First-principles data

Q: What does harmonic transition-state theory on r2SCAN+rVV10//rev-vdW-DF2 give for Al(C2H5)3Cl* + RuCl(CO)3* → Al(C2H5)2Cl* + Ru(C2H5)Cl(CO)3* on RuAl(110) (Al/Ru termination) (remark: the same calculation in rev-vdW-DF2 missed its lab check on barriers; a ligand is bound by another atom than usual; a lower path, on which other bonds change too, may exist; the barrier may be far too high, as the path may not begin at the reactant's lowest pose; only an estimate, as no saddle converged; the slab's lower magnetic state isn't used)?
A: The log10(k_rev/s⁻¹) at 300 °C, per site at unit coverages is -15.9.

Q: What does harmonic transition-state theory on RPBE//rev-vdW-DF2 give for dissociation of adsorbed SiH2Cl2 into SiH2Cl* and Cl* on the Co/Si-terminated (100) surface of CoSi at an EtCp precoverage of 1.9 nm⁻² (slab cell with a surface area of 1.56 nm²) (remark: the barrier may be too high, as the path starts above the reactants' lowest state)?
A: The log10(k_rev/s⁻¹) at 300 °C, per site at unit coverages is 6.0 and the log10(sr) at 300 °C, with sr the reactive sticking coefficient without blocking by the layer is -4.4.

Q: What does harmonic transition-state theory on rev-vdW-DF2 give for decomposition of SiH3CH3* to CH3* + SiH3* on t-MoSi2(112) with Si termination and a precoverage of 19.4 Mo/nm² (slab cell with a surface area of 1.24 nm²) (remark: this method missed its lab check on clean surfaces' barriers; the surface itself rearranges; the layer rearranges into a lower form than its reference; an adsorbed state may be short-lived)?
A: The log10(k_rev/s⁻¹) at 300 °C, per site at unit coverages is -2.4.

Task: estimate the harmonic transition-state theory on r2SCAN+rVV10//rev-vdW-DF2 result for MoO2* → MoO* + O* on Si-terminated Mo3Si(110) with 14.8 Si/nm² preadsorbed (slab cell with a surface area of 1.35 nm²) (remark: the same calculation in rev-vdW-DF2 missed its lab check on clean surfaces' barriers; the surface itself rearranges; an adsorbed state may be short-lived; the layer has a lower arrangement that the search missed; the saddle has no imaginary mode on a rigid slab; a lower path, on which other bonds change too, may exist; the barrier may be too low, as DFT didn't follow the whole path).
Answer: log10(k_rev/s⁻¹) at 300 °C, per site at unit coverages -1.4

Q: What does harmonic transition-state theory on r2SCAN+rVV10//rev-vdW-DF2 give for the conversion of adsorbed Si3H8 and adsorbed fluorine into adsorbed SiH3SiH2SiH2 and adsorbed HF on Si/Ti-terminated Ti5Si3(0001) (remark: the same calculation in rev-vdW-DF2 missed its lab check on barriers; run without spin, with rev-vdW-DF2's change with spin added; the program warned about an electronic state; an adsorbate has partly split; a much lower path may exist; only an estimate, as no saddle converged)?
A: The log10(k_rev/s⁻¹) at 300 °C, per site at unit coverages is 5.4.

Task: estimate the harmonic transition-state theory on rev-vdW-DF2 result for the reaction H2* + F* → HF* + H* on Ir(211) precovered with 14.6 F per nm² (1.09 nm² cell) (remark: this method missed its lab check on clean surfaces' barriers; an adsorbed state may be short-lived; the layer rearranges into a lower form than its reference; the layer has a lower arrangement that the search missed; the layer rearranges into a higher form than its reference, and a lower one may exist).
Answer: log10(k_rev/s⁻¹) at 300 °C, per site at unit coverages -1.5

Q: What does harmonic transition-state theory on r2SCAN+rVV10//rev-vdW-DF2 give for the dissociation of adsorbed SiFI3 into adsorbed SiI3 and adsorbed F on the Si-terminated (021) surface of C49-TiSi2 (indexed with a < c < b) (remark: the same calculation in rev-vdW-DF2 missed its lab check on barriers; the surface itself rearranges; an adsorbate has partly split; the path may rise further; only an estimate, as no saddle converged)?
A: The log10(k_rev/s⁻¹) at 300 °C, per site at unit coverages is 2.1.

Task: estimate the harmonic transition-state theory on RPBE//rev-vdW-DF2 result for the reaction CO2* → CO* + O* on Al/Co-terminated CoAl(110) precovered with 6.6 CO per nm² (0.91 nm² cell) (remark: the layer rearranges into a higher form than its reference, and a lower one may exist).
Answer: log10(k_rev/s⁻¹) at 300 °C, per site at unit coverages -2.2

Task: estimate the harmonic transition-state theory on r2SCAN+rVV10//rev-vdW-DF2 result for the surface reaction Al(Me-amd)I2* ⟶ AlI2* + Me-amd* on an Al-terminated Ni2Al3(10-11) slab (Me-amd: N,N'-dimethylacetamidinate) (remark: the same calculation in rev-vdW-DF2 missed its lab check on barriers; only an estimate, as no saddle converged).
Answer: log10(k_rev/s⁻¹) at 300 °C, per site at unit coverages -0.8 and log10 γ at 300 °C, γ = reaction probability per gas-surface collision 0.0

Task: estimate the harmonic transition-state theory on rev-vdW-DF2 result for the reaction Ru(C6H6)* → Ru(cyclo[CCHCHCHCHCH])* + H* on Ru(0001) (remark: this method missed its lab check on barriers; an adsorbate's ring lies on the surface, and has nearly left its metal).
Answer: log10(k_rev/s⁻¹) at 300 °C, per site at unit coverages 1.7

Q: What does harmonic transition-state theory on RPBE//rev-vdW-DF2 give for the surface reaction AlH(CH3)2(ads) → AlH(CH3)(ads) + CH3(ads) on Al/Rh-terminated RhAl(110) with preadsorbed Rh at a coverage of 15.8 nm⁻² (slab cell with a surface area of 1.01 nm²) (remark: a bond is so stretched that an adsorbate may be little more than its pieces; a pose with a barely broken bond is lower; an adsorbed state may be short-lived; the barrier may be far too high, as the top wasn't joined to the reactant; no saddle, as the path falls straight to the products)?
A: The log10(k_rev/s⁻¹) at 300 °C, per site at unit coverages is 6.5.

Q: What does harmonic transition-state theory on optB88-vdW//rev-vdW-DF2 give for the reaction Rh(CH2CHCHCH2)(Cp)* → Rh(Cp)* + CH2CHCHCH2* on Rh(100) (remark: the same calculation in rev-vdW-DF2 missed its lab check on barriers; it probably has a faster way to split)?
A: The log10(k_rev/s⁻¹) at 300 °C, per site at unit coverages is 1.8 and the log10 γ at 300 °C, γ = reaction probability per gas-surface collision is 0.0.